With PET-OMat-S (machine-learned potential), we obtain for PtCu3Al [R3m] a modulus of rigidity (Hill average) of 57.23 GPa, a polycrystalline Young's modulus (Hill) of 152.3 GPa, a C11 of 237.1 GPa, a C12 of 115.4 GPa, a C13 of 95.17 GPa and a C33 of 266.5 GPa.
With PW91, we obtain for GaN a modulus of rigidity (Hill average) of 99.51 GPa, a polycrystalline Young's modulus (Hill) of 253.2 GPa, a C11 of 330.6 GPa, a C12 of 130.2 GPa, a C13 of 96.96 GPa and a C33 of 357.9 GPa. As measured, GaN (P63mc) has a shear modulus of 121 GPa (wurtzite, single crystal, indentation), a Young's modulus of 295 GPa (nanoindentation), a C11 of 390 GPa (wurtzite), a C12 of 145 GPa (wurtzite, single crystal, bulk), a C13 of 106 GPa (wurtzite) and a C33 of 398 GPa (wurtzite, single crystal, bulk).
Calculations on monoclinic Ge3NbSi7W4 [Cm, #8] with PET-OMat-S (machine-learned potential) yield a modulus of rigidity (Hill average) of 141.7 GPa and a polycrystalline Young's modulus (Hill) of 341.0 GPa.
Calculations on orthorhombic Al2As2GaSb [Imm2, #44] with GGA-PBEsol yield a modulus of rigidity (Hill average) of 36.43 GPa and a polycrystalline Young's modulus (Hill) of 91.98 GPa.